- gas-phase reaction Zr(NH2)3(NMe2) → Zr(NH2)3 + NMe2: a collision-limit estimate on PBE0-D3(BJ) (remark: not checked against measurements) log10 of an upper bound on the high-pressure rate constant in s⁻¹ (200 °C) -19.3, log10 of an upper bound on the high-pressure rate constant in s⁻¹ (300 °C) -12.7, log10 of an upper bound on the high-pressure rate constant in s⁻¹ (400 °C) -8.0
- the gas-phase reaction Sc(tBu)Cl2 → ScCl2 + tBu: a collision-limit estimate on ωB97M(2)//PBE0-D3(BJ) (remark: not checked against measurements) log10 of an upper bound on the high-pressure rate constant in s⁻¹ (200 °C) -8.9, log10 of an upper bound on the high-pressure rate constant in s⁻¹ (300 °C) -4.0, log10 of an upper bound on the high-pressure rate constant in s⁻¹ (400 °C) -0.6